Compound, Case, Theory, Remark, Energy of the transition state with respect to the separated reactants [eV], Energy barrier with respect to the adsorbed state [eV], "ΔE, separated reactants → adsorbed products [eV]"
amorphous SiO2 with 4.1 OH per nm², "reaction O-H* + Ru(dmbd)(CO)3 → O-Ru(CO)3(dmbd·H)* (Ru(dmbd)(CO)3 = tricarbonyl(2,3-dimethylbutadiene)ruthenium) at a full inhibitor layer of acetic acid (bound by AcOH + OH* → C2H3O2* + H2O; 3.4 per nm²), 1.45 nm² cell", HSE06-D3(BJ)//r2SCAN+rVV10, not checked against measurements; one patch of a glass that a learned potential made; the slab has a lower form, 2.19, 2.97, 0.40